{"formula": "InGaAlN₃", "sg": "No. 8", "case": "under biaxial strain of +3% in the (001) plane", "xc": "DFT-PBEsol", "V/N [Å3/atom]": 13}
{"formula": "ordered GeS₀.₈Se₁.₂", "sg": "No. 164", "xc": "rev-vdW-DF2", "V/N [Å3/atom]": 22}
{"formula": "AgInPCl", "sg": "No. 156", "xc": "PET-OMAD-S+D3(BJ) (machine-learned potential)", "V/N [Å3/atom]": 25}
{"formula": "GaAlO₃", "sg": "No. 161", "xc": "PET-OMat-S+D3(BJ) (machine-learned potential)", "V/N [Å3/atom]": 9}
{"formula": "InScAl2O6", "sg": "P21/c", "case": "-0.5% biaxial strain in the (001) plane", "xc": "DFT (r2SCAN)", "V/N [Å3/atom]": 11}
{"formula": "Co4B3", "sg": "C2/c", "xc": "CHGNet 0.3.0 (machine-learned potential)", "V/N [Å3/atom]": 8}
{"formula": "WSiC2", "sg": "P63mc", "xc": "DFT-PBEsol", "V/N [Å3/atom]": 12}
{"formula": "molybdenum sulfoselenide", "sg": "No. 164", "case": "under biaxial strain of +2.4% in the (0001) plane", "xc": "GFN1-xTB (tight binding)", "remark": "doubtful: it relaxed to a cell whose proportions differ from the given one's by over 8%", "V/N [Å3/atom]": 20}